Simulation summary

Within PBEsol, Al₂As₃In (space group I-4m2) is found to have an average volume per atom of 25 Å3/atom. Within r2SCAN, Ca₄Nb₂S₉ (space group P6₃/m) (remark: doubtful) is found to have a mh* (harmonic average over directions) of 1.137 m_0. CuZn3Te4 (space group P-43m) (-2% biaxial strain in the (110) plane) was studied in PBEsol (remark: without LO-TO splitting), where its highest-frequency Γ mode without LO–TO splitting equals 197 cm^-1. Within optPBE-vdW, GaPSc₂ (space group Cmcm) ((001) in-plane biaxial strain of +0.5%) is found to have a calculated band-gap energy of 0.0 eV. Within PBEsol, In2Al2SbAs3 (space group P-4m2) (remark: without LO-TO splitting) is found to have a highest-frequency Γ mode without LO–TO splitting of 345 cm^-1. Within r2SCAN, Pb2CdS2Se (space group P-3m1) is found to have a mh* (harmonic average over directions) of 0.479 m_0. Ga₄InP₅ (space group I-4m2) was studied in r²SCAN+D4, where its formation energy per atom equals -0.5 eV atom⁻¹. Si₆Ta₂Zr (space group C222) was studied in PBEsol, where its bulk modulus B equals 178 GPa. Within HSE03, GeNbSiV (space group Pmm2) (remark: without LO-TO splitting) is found to have a highest-frequency Γ mode without LO–TO splitting of 365 cm^-1. Within HSE06, As₄B₂In₃N (space group R3m) is found to have a formation energy per atom of 0.2 eV atom⁻¹. I₇PbScSn (space group Cm) was studied in PET-OMAD-S (machine-learned potential), where its average volume per atom equals 38 Å3/atom. AsIn₄PSb₂ (space group Cm) was studied in MACE-MPA-0 (machine-learned potential), where its G_VRH equals 18.28 GPa, its E_VRH equals 48.45 GPa, its polycrystalline Poisson's ratio ν (Hill average) equals 0.326, its empirical Vickers hardness estimate equals 2.760 GPa, its speed of sound (longitudinal, polycrystalline) equals 3.671 km s⁻¹ and its shear sound speed (polycrystalline) equals 1.867 km s⁻¹. Au₆CoFe₂Zr₃ (space group C2/m) (using the Zr₃Ir₆Fe₂Co cell parameters) was studied in PBEsol, where its electronic DOS in a window of about ±0.4 eV centered on the Fermi energy equals 0.550 states/eV per atom. Within PBEsol, CaCuF6 (space group R-3) (+1.6% biaxial strain in the (0001) plane, other dimensions held) is found to have a lowest zone-centre optic mode frequency (negative when imaginary) of 95.64 cm^-1. Within WC, Fe₃V (space group Pm-3m) (remark: doubtful; without LO-TO splitting) is found to have a highest-frequency Γ mode without LO–TO splitting of 341 cm^-1. Within PBEsol, Al₂Fe₉Zn (space group P-3m1) is found to have a bulk modulus B of 170 GPa. Within r²SCAN+D3(BJ), Ba₂BrInO₃ (space group P4/nmm) ((001) in-plane biaxial strain of +2%) is found to have a lowest zone-centre optic mode frequency (negative when imaginary) of 38.69 cm^-1, a one-third of the trace of the high-frequency dielectric tensor of 4.029 and a directionally averaged long-wavelength refractive index of 2.007. CaSbSr (space group I4/mmm) (P = 6 GPa) was studied in r2SCAN, where its average volume per atom equals 30 Å3/atom. Within LDA (VWN), Zr3C2 (space group R-3m) (on the lattice of Ta3C2) is found to have a calculated band-gap energy of 0.0 eV. Within GW (G0W0 from r²SCAN), CN₂Ni (space group R-3m) ((0001) in-plane biaxial strain of -4.5%) is found to have a calculated band-gap energy of 2.5 eV. Within optB88-vdW, GaGeS (space group R-3m) is found to have an average volume per atom of 23 Å3/atom. In₃S₂Se₂ (space group C2/m) ((001) in-plane biaxial strain of -3%) was studied in PBEsol, where its electronic DOS in a window of about ±0.2 eV centered on the Fermi energy equals 0.183 states/eV per atom, its total energy per atom referenced to zero strain equals 14.46 meV per atom and its half-trace of the in-plane stress tensor (compression negative) equals -3.443 GPa. Within MACE-MPA-0 (machine-learned potential), Ba₄O₃ (space group P-43m) ((111) in-plane biaxial strain of +3.6%) is found to have an average volume per atom of 34 Å3/atom. HfO₄Pt (space group I4₁md) was studied in SevenNet-l3i5 (machine-learned potential) (remark: without LO-TO splitting), where its highest-frequency Γ mode without LO–TO splitting equals 750 cm^-1.